DFT results

| compound | symmetry | case | functional | remark | result |
|---|---|---|---|---|---|
| CdAlSbSe | R3m | - | PET-OMAD-S (machine-learned potential) | - | bulk modulus K 50 GPa |
| BaCaCdTe3 (barium calcium cadmium telluride) | Cmcm | - | TASK | - | direction-averaged hole mass mh (harmonic mean) 0.472 mₑ |
| Mg2Cd4ZnSe7 (magnesium cadmium zinc selenide) | R3m | - | DFT-PBEsol | - | effective mass of electrons 0.10 mₑ |
| GeNb3C3Sn | Pmm2 | +1.5% biaxial strain in the (001) plane | r²SCAN+rVV10 | - | minimum optical phonon frequency ω_min at the Γ point (imaginary modes negative) 43.84 cm-1 |
| Cs3SO4F | P-43m | - | DFT-r2SCAN | - | calculated bandgap energy 5.2 eV |
| intermetallic Ta5Ni | C2/m | - | DFT-r2SCAN | - | theoretical density 15.82 g/cm^3; mean NN distance 2.761 angstrom; lattice parameter a 10.27 angstrom; b lattice parameter 3.312 angstrom; c 6.263 angstrom; β angle of the conventional unit cell 108.3 ° |
| Ag2ZnPbS4 | I-4 | - | PBE0-1/3 | - | mean atomic volume 24 Å³ per atom |
| BaPb3S4 (barium lead sulfide) | Cmmm | - | DFT-r2SCAN | - | lattice parameter a 8.615 angstrom; b lattice parameter 12.17 angstrom; c 4.310 angstrom; theoretical density 6.520 g/cm^3; mean NN distance 3.017 angstrom; shortest center-to-vertex distance in the Pb coordination polyhedron 2.988 angstrom |
| intermetallic Ti6AgIn | Pm-3 | - | DFT-HSE06 | - | isotropic shear modulus μ (Hill approximation) 77.79 GPa; E_Hill 193.4 GPa; stiffness matrix element C11 244.7 GPa; stiffness matrix element C12 65.75 GPa; stiffness matrix element C44 70.84 GPa; highest Gamma-point phonon wavenumber of the calculated cell 341.4 cm-1 |
| intermetallic WMo2 | P-1 | - | PET-MAD-S 1.6 (machine-learned potential) | - | mean atomic volume 16 Å³ per atom |
| B3N2P | I-4m2 | +1.5% biaxial strain in the (110) plane | GAM | - | mean atomic volume 8 Å³ per atom |
| BaGa4Si3 | P4/mmm | - | SG4 | - | mean density of states in a window of roughly ±0.2 eV centred on EF 0.331 states/eV per atom |
| InGaS2 | I4/mcm | - | DFT (LDA) | - | mean atomic volume 21 Å³ per atom |
| SiTe | Cmc2_1 | -3% biaxial strain in the (010) plane | PET-OMAD-S+D3(BJ) (machine-learned potential) | doubtful: it relaxed to a cell whose proportions differ from the given one's by over 8% | minimum optical phonon frequency ω_min at the Γ point (imaginary modes negative) 47.42 cm-1 |
| Cs2AuCl | R3m | - | DFT-r2SCAN | - | direction-averaged hole mass mh (harmonic mean) 4.436 mₑ |
| BaNiF6 (barium nickel fluoride) | R-3 | - | DFT-PBEsol | - | formation energy -2.4 eV/atom |
| intermetallic CoNi3Mn4 | Im-3m | - | DFT-HSE06 | - | formation energy -0.4 eV/atom |
| ScPd5Si (scandium palladium silicide) | P4/mmm | - | DFT-r2SCAN | - | bulk resistivity at room temperature 7 μΩ·cm |
| Pb2SnCdSe4 (lead tin cadmium selenide) | Pm | on the lattice of Pb2SnZnSe4 | DFT-r2SCAN | - | mean NN distance 2.721 angstrom; mean Cd-site bond distance (CN = 4) 2.673 angstrom |
| Ca2ZnAl | Cmcm | - | DFT-PBEsol | - | minimum optical phonon frequency ω_min at the Γ point (imaginary modes negative) 87.29 cm-1; dimensionless electron–phonon coupling λel-ph 0.353; 300 K electron mean free path 6.185 nm |
| RbO2Cl | Cmcm | +5.4% shear strain between [001] and [100] | PBE0 | - | calculated smallest direct gap 5.530 eV |
| Cd3HgTe4 | R3m | - | DFT-PBEsol | - | mean atomic volume 34 Å³ per atom |
| K3ZnF6 (potassium zinc fluoride) | P-1 | -3% biaxial strain in the (001) plane | DFT-r2SCAN | - | minimum optical phonon frequency ω_min at the Γ point (imaginary modes negative) 62.57 cm-1 |
| intermetallic Au5Ag | P-62m | +2.25% shear strain between [0001] and [11-20] | DFT-PBEsol | - | minimum optical phonon frequency ω_min at the Γ point (imaginary modes negative) 46.83 cm-1 |